Simulation summary

- RhNbO4 in #63: HSE06 calculated E_g^dir 1.41 eV
- cubic perovskite NaBeH3: HSE06 calculated E_g^dir 4.98 eV
- Rb5I4Br in #38: HSE06 calculated E_g^dir 4.70 eV
- BaO in #160: HSE06 calculated E_g^dir 3.85 eV; vs expt.: BaO (NaCl type, Fm-3m): smallest direct gap 3.98 eV (single crystal, 2 K, direct gap at X point)
- double perovskite Sm2NiIrO6: HSE06 (remark: 4f levels left out) calculated E_g^dir 1.27 eV
- InCl in #62: r2SCAN+rVV10 calculated E_g^dir 1.95 eV
- RbGeBr3 in #160: HSE06 calculated E_g^dir 1.27 eV
- K2LiNbO4 in #7: r2SCAN calculated E_g^dir 4.89 eV
- CaPr2S4 in I-42d: HSE06 (remark: 4f levels left out) calculated E_g^dir 2.86 eV
- TlAgCd2Se4 in #31: HSE06 calculated E_g^dir 0.75 eV
- LiFeO2 in #227: r2SCAN+U calculated E_g^dir 2.13 eV
- Pb2HgTiO5 in P4mm: r2SCAN calculated E_g^dir 0.64 eV
- KBiTi2O6 in #107: HSE06 calculated E_g^dir 4.11 eV; vs expt.: K0.5Bi0.5TiO3 (alloy, P4mm): optical gap 3.01 eV (ceramic, direct, (αhν)^2 plot, UV-visible Tauc plot)
- Mg4CdS5 in #87: HSE06 calculated E_g^dir 3.29 eV
- Si2H5Cl2 in #1: r2SCAN+D4 calculated E_g^dir 3.03 eV
- BaSi3P2S4 in C2/c: HSE06 calculated E_g^dir 3.01 eV